Simulation summary

Crystal & Symmetry & System & Method & Remark & Result \\
\hline
AuO$_{4}$S & P$\bar{1}$, #2 & temperature: 300 K & r2SCAN+rVV10 & - & grain-interior phonon thermal conductivity parallel to a at 100 nm grain size 3.1 W m-1 K-1; phonon thermal conductivity in the b direction inside one 100 nm grain 1.1 W m-1 K-1; grain-interior phonon thermal conductivity parallel to c at 100 nm grain size 2.1 W m-1 K-1 \\
GdNb$_{2}$O$_{6}$ & P$\bar{1}$, #2 & - & r2SCAN shifted to the HSE06 gap & - & refractive index at 589 nm 1.67; optical anisotropy Δn in the long-wavelength limit 0.923; Δn at 589 nm 0.710; E$_{onset}$ (direct absorption, α = 1/μm) 1.31 eV \\
Cl$_{14}$Co$_{3}$K$_{6}$ & P1, #1 & - & r2SCAN+U+rVV10 & - & magnetic moment per atom 0.2 μ_B/atom \\
CaFeLaY$_{2}$ & P4/mmm, #123 & - & r2SCAN meta-GGA & With all its spins parallel, the crystal lies 7.8 meV per spin above this order in r2SCAN, which is far more than in the model. So its spins don't follow the model, and none of these values can be relied on & Curie–Weiss temperature 164 K \\
Ag (111) bonded to LiGaO$_{2}$ (100) (β-NaFeO2 type) & - & - & r2SCAN+rVV10 with HSE06 band edges & - & electron Schottky barrier 2.16 eV \\
RbLiHgF6 & P312 & - & r2SCAN meta-GGA & - & EFG tensor eigenvalue V$_{zz}$ for Hg 4.14 ×10²¹ V/m²; Hg quadrupolar asymmetry parameter η$_{Q}$ 0.00; Hg NQCC (absolute value) 38.7 MHz; highest zero-field quadrupole resonance frequency of the Hg nuclei 19.4 MHz \\
LaPt$_{4}$Sr & F$\bar{4}$3m, #216 & - & r2SCAN meta-GGA & - & EFG tensor eigenvalue V$_{zz}$ for Pt -24.5 ×10²¹ V/m²; Pt quadrupolar asymmetry parameter η$_{Q}$ 0.00 \\
Au$_{2}$IrSc$_{8}$ & C2/m, #12 & - & r2SCAN meta-GGA & - & EFG tensor eigenvalue V$_{zz}$ for Ir -14.2 ×10²¹ V/m²; Ir quadrupolar asymmetry parameter η$_{Q}$ 0.14; Ir NQCC (absolute value) 280 MHz; highest zero-field quadrupole resonance frequency of the Ir nuclei 141 MHz; EFG tensor eigenvalue V$_{zz}$ for Au -19.4 ×10²¹ V/m²; Au quadrupolar asymmetry parameter η$_{Q}$ 0.51 \\
Ge$_{2}$Pd$_{3}$Pt$_{3}$ & Pmmm, #47 & - & r2SCAN meta-GGA & - & Ge quadrupolar asymmetry parameter η$_{Q}$ 0.78 \\
AsBi$_{2}$Ca$_{5}$ & Pnma, #62 & - & r2SCAN+rVV10 & - & formation energy -1.2 eV atom⁻¹ \\
YIr3B4 & P63/m & - & r2SCAN meta-GGA & - & EFG tensor eigenvalue V$_{zz}$ for Ir 15.3 ×10²¹ V/m²; Ir quadrupolar asymmetry parameter η$_{Q}$ 0.44; Ir NQCC (absolute value) 301 MHz; highest zero-field quadrupole resonance frequency of the Ir nuclei 155 MHz \\
AuLaSn & P6$_{3}$/mmc, #194 & - & r2SCAN meta-GGA & - & Au NQCC (absolute value) 484 MHz; highest zero-field quadrupole resonance frequency of the Au nuclei 242 MHz \\
W3MoTe6Se2 & P3m1 & electrons & r2SCAN with spin–orbit coupling & The undoped crystal's own electrons and holes change the coefficient by 10 μV/K or more up to 10¹⁸ per cm³ at 300 K, up to 10¹⁹ at 600 K and up to 10²⁰ at 900 K, and the second set's often at heavier doping and lower temperature too. Those values hang on the gap, and on giving electrons and holes the same relaxation time. r2SCAN usually makes a gap too narrow. HSE06 gives these bands a gap of 0.30 eV & peak τ-scaled power factor σS²/τ at 900 K under the constraint abs(S) ≥ 100 μV K⁻¹ 8.3 ×10¹⁰ W/(m K² s) \\
Br$_{8}$Cs$_{2}$Hg$_{2}$Ni & C2/m, #12 & - & r2SCAN+U+rVV10 & - & magnetic moment per atom 0.0 μ_B/atom \\
AsLaNZn$_{2}$ & Cmcm, #63 & - & r2SCAN meta-GGA & - & luminous transmittance T$_{lum}$ for a 10 nm thin film 43 % \\
O$_{5}$V$_{2}$ & Pnma, #62 & - & r2SCAN+rVV10 and r2SCAN & - & m* (hole polaron) 6.3 m0 \\
Br$_{4}$Gd$_{3}$NpO$_{4}$ & Amm2, #38 & - & r2SCAN+rVV10 & - & exfoliation energy per unit area 19.9 meV/Å^2; exfoliation energy 51 meV/atom; ΔV$_{vac}$ across the monolayer 0.08 eV \\
karrooite (MgO$_{5}$Ti$_{2}$) & Cmcm, #63 & $\mathrm{O_{i}}$ defect & r2SCAN with HSE06 band edges & further charges may be stable & transition level ε(+3/+2) measured from the VBM 0.56 eV \\
Mn2Pd9Te & P4/mmm & - & r2SCAN with spin–orbit coupling & - & MAE density 0.71 MJ/m³; E$_{MAE}$ 0.41 meV per magnetic atom; μ₀H_K 2.7 T; dimensionless magnetic hardness (κ) 1.46; theoretical maximum energy product 83 kJ/m³ \\
GeHfNa$_{2}$Te$_{4}$ & P2/m, #10 & - & r2SCAN+rVV10 shifted to the HSE06 gap & - & direct absorption coefficient at 589 nm 51 per μm \\
BiDy$_{2}$K$_{3}$Te$_{6}$ & C2/m, #12 & - & HSE06 hybrid DFT & 4f levels left out & computed band gap with SOC 1.93 eV; computed smallest direct gap including spin–orbit coupling (SOC) 1.95 eV \\
MoSeTe/BiClTe van der Waals heterostructure & - & - & r2SCAN+rVV10 with HSE06 band edges & this method failed a lab check: barrier for holes & E$_{v}$(BiClTe) - E$_{v}$(MoSeTe) -0.860 eV \\
IrPd$_{3}$Ti$_{8}$ & P4/mmm, #123 & - & r2SCAN meta-GGA & - & EFG tensor eigenvalue V$_{zz}$ for Ir -14.3 ×10²¹ V/m²; Ir quadrupolar asymmetry parameter η$_{Q}$ 0.00; Ir NQCC (absolute value) 282 MHz; highest zero-field quadrupole resonance frequency of the Ir nuclei 141 MHz \\
Au$_{2}$La$_{4}$O & Cmce, #64 & - & r2SCAN meta-GGA & - & EFG tensor eigenvalue V$_{zz}$ for Au 31.4 ×10²¹ V/m²; Au quadrupolar asymmetry parameter η$_{Q}$ 0.63; Au NQCC (absolute value) 415 MHz; highest zero-field quadrupole resonance frequency of the Au nuclei 221 MHz \\